Within DFT-HSE06, monoclinic HgZn2Te3 (Cc, no. 9) is found to have a formation energy of -0.50 eV per atom.
Within DFT-r2SCAN, tetragonal Ca3ScSi8 (P-4m2, no. 115) is found to have a shear modulus of 33 GPa and a Young's modulus of 87 GPa.
Within linear response in r2SCAN, Ag5AuCd4 (P-1) is found to have an electron-phonon coupling λ of 0.30.
Fe4Si (I4/m) was studied in DFT-r2SCAN, where its magnetic moment equals 2.01 μB per atom.